Simulation summary

CrB3O6 (P63/mmc) was studied in DFT-r2SCAN, where its net magnetic moment equals 0.00 μB/atom.
Within r2SCAN+rVV10, Cs2CdF4 (I4/mmm) is found to have a net magnetic moment of 0.00 μB/atom.
Within r2SCANh, Hf2SnO6 (P21/c) is found to have a net magnetic moment of 0.00 μB/atom.
Ti3Nb4Co6 (R-3m) was studied in DFT-PBE, where its net magnetic moment equals 0.00 μB/atom.
Mg5(BO3)2I4 (P2) was studied in DFT-PBE, where its net magnetic moment equals 0.00 μB/atom.
KNdTe2 (R-3m) was studied in DFT-PBE (remark: 4f moments left out), where its net magnetic moment equals 0.00 μB/atom.
Rh2MnSb (I4/mmm) was studied in DFT-PBE, where its net magnetic moment equals 1.06 μB/atom.
MnBrCl2 (Immm) was studied in r2SCAN+U, where its net magnetic moment equals 0.00 μB/atom.
Within DFT-r2SCAN, ScZrCoSi (Amm2) is found to have a net magnetic moment of 0.00 μB/atom.
Zn(OH)2·H2O (Pna21) was studied in r2SCAN+rVV10, where its net magnetic moment equals 0.00 μB/atom.
Within DFT-PBE, BiAuI4 (P2/m) is found to have a net magnetic moment of 0.00 μB/atom.
Within DFT-r2SCAN, Pu2C3-type Lu2C3 (I-43d) is found to have a net magnetic moment of 0.00 μB/atom.
KZnAs (P-6m2) was studied in HSEsol, where its net magnetic moment equals 0.00 μB/atom.
Within DFT-r2SCAN, AgIO3 (P2_1/c) is found to have a net magnetic moment of 0.00 μB/atom.
Within r2SCAN+rVV10, CsScSi2O5(OH)2 (P21) is found to have a net magnetic moment of 0.00 μB/atom.
MnPtBe (P-62m) was studied in DFT-r2SCAN, where its net magnetic moment equals 0.44 μB/atom.
Within DFT-r2SCAN, LaBiF6 (P-6m2) is found to have a net magnetic moment of 0.00 μB/atom.
MnCrSbO6 (P-42_1m) was studied in r2SCAN+U, where its net magnetic moment equals 0.67 μB/atom.
Zr3Si2OS3 (P4/nmm) was studied in DFT-PBE, where its net magnetic moment equals 0.00 μB/atom.
Ta2FeCAs (Cmcm) was studied in DFT-r2SCAN, where its net magnetic moment equals 0.00 μB/atom.
Within DFT-r2SCAN, W2ReBC (Cmcm) is found to have a net magnetic moment of 0.00 μB/atom.
TiCdB (P6_3/mmc) was studied in DFT-r2SCAN, where its net magnetic moment equals 0.00 μB/atom.
PbHgIn2Te4 (I222) was studied in r2SCAN+rVV10, where its net magnetic moment equals 0.00 μB/atom.
Within r2SCANh, Li4AuCl5 (C2/m) is found to have a net magnetic moment of 0.00 μB/atom.